* schafarzikite-type ZnSb2O4: r2SCAN formation energy from the elements -1.5 eV atom⁻¹
* Mg4ZnO5 in Immm: HSE06 formation energy from the elements -2.5 eV atom⁻¹
* MgNbAl2 in No. 123: PBEsol formation energy from the elements -0.1 eV atom⁻¹
* La27As22Te7 in No. 12: r²SCAN+rVV10 formation energy from the elements -1.8 eV atom⁻¹
* Ba7Si21N32 in No. 6: r2SCAN formation energy from the elements -1.3 eV atom⁻¹
* BaZn2AsN in No. 63: r2SCAN formation energy from the elements -0.5 eV atom⁻¹
* Zr33PdAu11C30 in No. 157: r2SCAN formation energy from the elements -0.9 eV atom⁻¹
* Hf6NbN8 in No. 225: PBEsol formation energy from the elements -1.7 eV atom⁻¹
* TlY7Sc8O16(O2)8 in No. 8: r2SCAN formation energy from the elements -3.0 eV atom⁻¹
* BaCaNF in Pmmn: HSE06 formation energy from the elements -1.9 eV atom⁻¹
* Na4Hf3Ti9N16 in No. 6: r2SCAN formation energy from the elements -1.6 eV atom⁻¹
* Hf3N4 in No. 176: r2SCAN formation energy from the elements -1.8 eV atom⁻¹
* LuHfN2 in No. 227: r2SCAN formation energy from the elements -2.0 eV atom⁻¹
* InClF2 in No. 154: r²SCAN+rVV10 formation energy from the elements -2.3 eV atom⁻¹
* ScAlN2 in No. 156: r2SCAN formation energy from the elements -1.7 eV atom⁻¹
* Na4PtOS2 in Pbam: r2SCAN formation energy from the elements -1.2 eV atom⁻¹
* HfRe in No. 227: PBEsol formation energy from the elements -0.1 eV atom⁻¹
* Y3Tl2C2 in No. 166: r2SCAN formation energy from the elements -0.4 eV atom⁻¹
* Y2Pd in No. 139, NSP calculation: r2SCAN formation energy from the elements -0.6 eV atom⁻¹
* AlSiAsO6 in No. 102: r2SCAN formation energy from the elements -2.4 eV atom⁻¹
* TiBeSi in No. 194: r2SCAN formation energy from the elements -0.6 eV atom⁻¹
* CsMo35Sb14P28 in No. 174: r²SCAN+rVV10 formation energy from the elements -0.5 eV atom⁻¹
* Ir7PtB8Br in No. 59: r2SCAN formation energy from the elements -0.2 eV atom⁻¹
* Ca9Cd2CoZr12O36 in No. 1: r2SCAN formation energy from the elements -3.3 eV atom⁻¹
* Ta4WGeB2 in No. 140: r2SCAN formation energy from the elements -0.7 eV atom⁻¹
* TiNb2B6 in No. 166: r2SCAN formation energy from the elements -0.9 eV atom⁻¹
* Cr2WMo2O12 in Pbcn: r2SCAN formation energy from the elements -2.2 eV atom⁻¹
* VSe in No. 194, NSP calculation: r²SCAN+rVV10 formation energy from the elements -0.6 eV atom⁻¹
* TiNi12In2Ga13 in No. 216: r²SCAN+rVV10 formation energy from the elements -0.4 eV atom⁻¹
* AgCuSn5Te7 in No. 1: r2SCAN formation energy from the elements -0.2 eV atom⁻¹
* PbCu2O2 in No. 15: r2SCAN formation energy from the elements -0.8 eV atom⁻¹
* Zr2CoAs2 in No. 164: r2SCAN formation energy from the elements -1.0 eV atom⁻¹